Computed values

Task: estimate the r2SCAN meta-GGA result for W [No. 229] (in shear on (112) along [-1-11], other stresses relaxed).
Answer: distance between the W-W neighbours that the load stretches most (at 0% shear strain) 3.167 Å, distance between the W-W neighbours that the load stretches most (at 1.4% shear strain) 3.187 Å, distance between the W-W neighbours that the load stretches most (at 3.5% shear strain) 3.219 Å, distance between the W-W neighbours that the load stretches most (at 7% shear strain) 3.275 Å, distance between the W-W neighbours that the load stretches most (at 10.5% shear strain) 3.335 Å and distance between the W-W neighbours that the load stretches most (at 14% shear strain) 3.397 Å